Simulation summary

formula	symmetry	theory	remark	result
In (indium)	Pm-3m, cubic	PET-MAD-S 1.6 (machine-learned potential)	-	elastic tensor component C11 84.41 GPa; elastic tensor component C12 20.94 GPa; elastic tensor component C44 -1.90 GPa
TiO2 (titanium dioxide)	P42/nmc, tetragonal	PBE	doubtful: the cell is unstable against strain in DFT	elastic tensor component C11 230.4 GPa; elastic tensor component C12 345.8 GPa; elastic tensor component C13 62.89 GPa; elastic tensor component C33 131.7 GPa; elastic tensor component C44 -105.2 GPa